Calculated properties

As measured, TaS2 (P63/mmc) has a density of 6.86 g/cm³ (hexagonal). According to optB86b-vdW, 2H-TaS₂ [P6₃/mmc] has a density of 6.94 g/cm³, an energy above competing phases of 5 meV/atom and a states at Fermi level of 0.83 per eV per atom. At the r²SCAN level, the (111) surface of Sc-Ga-Al compound Sc₂GaAl [Amm2] shows a surface energy of 1.25 J/m². At the HSE06 level, Pb4S7 [C2] shows a calculated band gap of 1.64 eV. At the r²SCAN level, AuHg2 [I4/mcm] shows a spin polarisation of the current, negative for the minority spin of 0.00 %, a lowest plasma frequency of any direction of 5.36 eV, a highest plasma frequency of any direction of 6.55 eV, a resistivity times mean free path of 15.1 10⁻¹⁶ Ω m², a resistivity times mean free path, along the best axis of 13.9 10⁻¹⁶ Ω m² and a resistivity times mean free path, along the worst axis of 18.0 10⁻¹⁶ Ω m². According to r2SCAN+rVV10, NOF₃ (001) [P2₁/c] has a surface energy of 0.09 J/m². According to r2SCAN+rVV10, Li₂CaSe₂ (lithium calcium selenide) [P3̄m1] has a formation energy of -1.78 eV per atom. According to Boltzmann equation in r2SCAN, LaBiHf2O7 [P3121] (temperature: 300) has a mean width of the phonons, as a share of their frequency, in r2SCAN at 300 K of 6.2 % and a share of the lattice thermal conductivity that is tunnelling between modes in r2SCAN at 300 K of 61 %. According to r²SCAN, orthorhombic MgSnN₂ has a formation energy of -0.50 eV per atom. At the r2SCAN+rVV10 level, Sc₃GeTe₂ (001) [Immm] shows a work function of 3.53 eV. At the r²SCAN level, MgZn₃Ti₄O₁₂ (magnesium zinc titanium oxide) [R3] shows a density of 4.90 g/cm³, an energy above competing phases of 35 meV/atom and a cohesive energy of 5.72 eV/atom. At the r²SCAN level, HfPtSi (hafnium platinum silicide) [F4̄3m] shows a density of 11.92 g/cm³, an energy above competing phases of 54 meV/atom and a cohesive energy of 6.68 eV/atom. At the vdW-DF-cx level, Sn2WS2 [P-6m2] shows a volume of 22.3 Å³ per atom.